Crystal  Symmetry  System  Method  Remark  Result  experimental value
tetragonal BaCu₂O₂(100)/hexagonal WSe₂(0001) stack  -  -  r2SCAN+rVV10 with HSE06 band edges  -  ΔEv (BaCu₂O₂ relative to WSe₂) 0.275 eV; ΔEc (BaCu₂O₂ relative to WSe₂) 1.44 eV  -
Fm-3m Ag(100) on P21/c CaTiSiO5(100)  -  -  r2SCAN+rVV10 with HSE06 band edges  this method failed a lab check: a barrier's change between two metals on one substrate  electron injection barrier 0.478 eV; hole injection barrier 4.26 eV  -
orthorhombic BaSi₂O₅(100)/trigonal Sm₂O₂S(0001) stack  -  -  r2SCAN+rVV10 with HSE06 band edges  4f levels left out  ΔEv (BaSi₂O₅ relative to Sm₂O₂S) -1.31 eV; ΔEc (BaSi₂O₅ relative to Sm₂O₂S) 1.44 eV  -
Mn₅Ge₃  P6₃/mcm, hexagonal  -  r2SCAN  -  shear modulus 61 GPa; Young's modulus (Y) 153 GPa  -
orthorhombic K₂Se₃(010)/cubic Si(100) stack  -  -  r2SCAN+rVV10 with HSE06 band edges  -  ΔEv (K₂Se₃ relative to Si) -0.554 eV; ΔEc (K₂Se₃ relative to Si) -0.186 eV  -
cubic Al(110)/monoclinic Pb₂O₃(100)  -  -  r2SCAN+rVV10  this method failed a lab check: work of separation  work of separation 2.19 J m-2  -
cubic Pt(110)/hexagonal Li₃N(101̄0)  -  -  r2SCAN+rVV10  this method failed a lab check: work of separation  work of separation 2.51 J m-2  -
interface between Bi and GaAs(110)  -  -  r2SCAN with HSE06 band edges  this method failed a lab check: a barrier's change between two contacts on one III–V crystal; this method failed a lab check: a barrier's change between two nitrides or other such compounds on Si or Ge  electron injection barrier 0.737 eV; hole injection barrier 0.489 eV  Bi on GaAs: Schottky barrier for electrons 0.9 eV (300 K, n-type; average where reported values spread), Schottky barrier for holes 0.61 eV (single crystal, (100) face, p-type, I-V)
FeCoB₂  P2₁/m, monoclinic  (210) slab  r2SCAN  -  vacuum work function 5.15 eV  -
cubic Mg₂Sn(110)/cubic K₂PdCl₆(110)  -  -  r2SCAN+rVV10  -  work of separation 1.48 J m-2; minimum atom–atom distance between film and substrate 2.40 Å; interface dipole Δ -2.25 eV  -
interface between Li and CdZnTe₂(110)  -  -  r2SCAN with HSE06 band edges  this method failed a lab check: a barrier's change between two contacts on one III–V crystal; this method failed a lab check: a barrier's change between two nitrides or other such compounds on Si or Ge  electron injection barrier -0.287 eV; hole injection barrier 1.76 eV  -
cubic Si(100)/orthorhombic Sr₂Sn(001) stack  -  -  r2SCAN+rVV10 with HSE06 band edges  -  ΔEv (Si relative to Sr₂Sn) -0.398 eV; ΔEc (Si relative to Sr₂Sn) 0.190 eV  -